An added Pt atom in WC (P-6m2) (having taken the site of one C, which it pushed off) was studied in r2SCAN, where its QTAIM atomic charge q(Pt) equals -0.78 e, its μ(Pt) equals 0 μB, its relaxation volume ΔV_rel equals 21.1 Å^3, its d_min(Pt-C) equals 1.99 Å and its d_min(Pt-W) equals 2.37 Å.
Migration of the Pt interstitial in SiTi (Pnma, No. 62) (a > c > b) was studied in r2SCAN, where its net Bader charge of the Pt atom in the transition state equals -1.88 e, its μ(Pt) at the transition state equals 0 μB, its defect relaxation volume in the saddle-point configuration equals 27.3 Å^3, its d_min(Pt-Si) at the TS equals 2.22 Å and its d_min(Pt-Ti) at the TS equals 2.23 Å.
Within r2SCAN on r2SCAN+rVV10 geometries, a surface Pt atom (bonded to 9 Pt, and to O of the adsorbate; 0.1 Å above the adsorbate-free surface's top heavy atom) beside intact adsorbed MoO2Cl2 on bare Pt(111) (coverage 0.94 per nm²) (remark: partly dissociated, with a bond stretched by over 18%) is found to have a Q_Bader of Pt (ground state) of 0.16 e and a final-state Bader charge of Pt, including the core-hole charge of 0.18 e.
Pt on Si's site in IrSi (Pnma) was studied in r2SCAN, where its QTAIM atomic charge q(Pt) equals -0.52 e, its μ(Pt) equals 0 μB, its relaxation volume ΔV_rel equals 4.7 Å^3, its d_min(Pt-Si) equals 2.53 Å and its d_min(Pt-Ir) equals 2.63 Å.
Within r2SCAN, a Pt_N center in NNb (P-6m2, No. 187) is found to have a QTAIM atomic charge q(Pt) of -1.10 e, a μ(Pt) of 0 μB, a relaxation volume ΔV_rel of 17.6 Å^3, a d_min(Pt-Nb) of 2.42 Å and a d_min(Pt-N) of 2.95 Å.
Within r2SCAN, vacancy-assisted Pt migration in B2Ta (P6/mmm, No. 191) (occupying the Ta lattice site, associated with a missing Ta atom) is found to have a platinum Bader net charge in the minimum-energy state of -0.48 e, a magnetic moment of Pt in the lowest-energy state of 0 μB, a relaxation volume in the lowest-energy state of 0.5 Å^3 and a nearest platinum-boron separation in the lowest-energy state of 2.08 Å.
A Pt_Nb center in B2Nb (P6/mmm, No. 191) was studied in r2SCAN, where its QTAIM atomic charge q(Pt) equals -0.40 e, its μ(Pt) equals 0 μB, its relaxation volume ΔV_rel equals 3.9 Å^3, its d_min(Pt-B) equals 2.18 Å and its d_min(Pt-Nb) equals 2.64 Å.
Within r2SCAN, amorphous TiSi with one Ti atom replaced by Pt (unweighted average over sites) (remark: a learned potential made the glass) is found to have an electrons lost by Pt according to Bader charge analysis of -1.50 e, a Bader atomic volume of Pt of 22.2 Å^3, a magnetic moment per Pt atom of 0 μB and a nearest-neighbour distance from Pt of 2.44 Å.